Computed values

compound; case; functional; remark; result
N(CH₃)₂* + O* -> CH₃NCH₂* + OH* on W (110); -; rev-vdW-DF2; not checked against measurements; reaction energy for separately adsorbed reactants and products 0.35 eV
formation of SiF(NH₂)(OSiH₃)₂ and SiH₃(OH) from HF and Si(NH₂)(OSiH₃)₃ in aqueous solution; 1 M undissociated species in pure water, implicit solvent only; PBE0-D3(BJ)/SMD//B3LYP-D4; "checked against only a few measurements; the continuum hydrates HF too weakly"; reaction free energy at 25 °C -30.6 kJ mol⁻¹
interstitial Ag in amorphous SiO₂; q = +1 e, Fermi level in mid-gap, arithmetic mean over the global-minimum sites of the cells; r2SCAN+rVV10 on r2SCAN geometries; "not checked against measurements; a learned potential made the glass"; "heat of solution relative to bulk Ag 1.59 eV; solution energy (atomic Ag reference) -1.58 eV"
TiN(001)/a-HfO₂/TiN(001) stack with 5.2 extra O atoms per nm²; "Ti atom (bonded to 2 O at 1.95 to 2.00 Å and 4 N at 1.98 to 2.42 Å; 0.6 Å outside the electrode's outer plane) in a stack"; PBEsol ΔSCF on r2SCAN geometries; "atoms' shifts narrowly missed their lab check; one small model of the interface; the stack has a lower, rebuilt form"; "Ti 2p3/2 XPS peak position in binding energy (EF = 0, calibrated to one measured peak) 456.54 eV; Ti 2p core-level shift (CLS) with respect to the mean line inside the electrode 1.03 eV; initial-state contribution to the Ti 2p core-level shift relative to the mean line inside the electrode 0.97 eV; total minus initial-state Ti 2p core-level shift, both referenced to the mean line inside the electrode 0.06 eV"